- MgGeZn2SO3 (Pmm2): r2SCAN+rVV10 (remark: doubtful: the cell and its end members may not have kept one structure) mixing energy relative to MgGeZn2O4 and MgGeZn2S4 in the Pmm2 structure 35.16 meV per atom
- MgGeZn2S2O2 (Pmm2): DFT (LDA) (remark: doubtful: the cell and its end members may not have kept one structure) mixing energy relative to MgGeZn2O4 and MgGeZn2S4 in the Pmm2 structure 36.91 meV per atom